Zr3Te2 in I4/mmm by rev-vdW-DF2 -> D_calc 6.99 g/cc, energy relative to the most stable decomposition products 53 meV per atom, DOS at EF 0.56 per eV per atom
TiMoB2 in Amm2 by r²SCAN -> D_calc 6.69 g/cc, energy relative to the most stable decomposition products -16 meV per atom, cohesive energy Ec 6.52 eV/atom, DOS at EF 0.17 per eV per atom
MgIn₂Se₂S₂ in R3̄m by r2SCAN+rVV10 -> D_calc 4.43 g/cc, energy relative to the most stable decomposition products 9 meV per atom, cohesive energy Ec 3.65 eV/atom
In₂TeS₄ in Pmma by r²SCAN -> D_calc 4.10 g/cc, energy relative to the most stable decomposition products 216 meV per atom, cohesive energy Ec 3.03 eV/atom
LiY₅Mo₂O₁₂ in Cm by r2SCAN+U -> D_calc 5.47 g/cc, energy relative to the most stable decomposition products 7 meV per atom
ScPtSi in Pnma by r²SCAN -> D_calc 8.95 g/cc, energy relative to the most stable decomposition products -56 meV per atom, cohesive energy Ec 6.06 eV/atom, DOS at EF 0.36 per eV per atom
Ce₄AsS₃ in I4/mmm by r2SCAN+rVV10 -> D_calc 6.05 g/cc, energy relative to the most stable decomposition products 0 meV per atom, cohesive energy Ec 5.91 eV/atom, DOS at EF 0.68 per eV per atom
Cs₂Mg(SeO₄)₂·6H₂O in P2₁/c by r²SCAN -> D_calc 2.96 g/cc, energy relative to the most stable decomposition products -12 meV per atom, cohesive energy Ec 3.73 eV/atom